Calculated properties

r2SCAN predicts that Ba$_7$PtB$_6$O$_{18}$ [R$\bar{3}$] has a bulk modulus divided by modulus of rigidity of 2.31, a longitudinal wave speed c$_L$ of 4.63 km s⁻¹, a shear-wave speed c$_s$ of 2.43 km s⁻¹, an average sound velocity of 2.71 km s⁻¹, a θ$_{Debye}$ of 330 K and a minimum lattice thermal conductivity of 0.88 W/(m K).
r2SCAN+rVV10 predicts that Ba$_3$SiF [C2/m] has an elastic constant C$_{46}$ of 2.2 GPa.